DFT results

Formula	System	Functional	Remark	Log10 of the rate of crossing the barrier in s⁻¹ (from the gas at 1 Torr, per free site, 25 °C)	Log10 of the rate of crossing the barrier in s⁻¹ (from the gas at 1 Torr, per free site, 250 °C)	Log10 of the rate of crossing the barrier in s⁻¹ (from the gas at 1 Torr, per free site, 600 °C)	Log10 of the rate constant of crossing the barrier in s⁻¹ (from the adsorbed state, 25 °C)
Si(111) with a monolayer of H (one on each outermost Si atom)	etch step (*Si)3Si• + CHF3(g) → (*Si)3SiF + CHF2(g) (the dangling bond taking F from CHF3), 1.15 nm² surface cell	transition-state theory on HSE06-D3(BJ)//r2SCAN+rVV10	this method missed its lab check on barriers; semilocal DFT tends to lower or remove radicals' barriers	-19.1	-9.5	-4.2	-10.6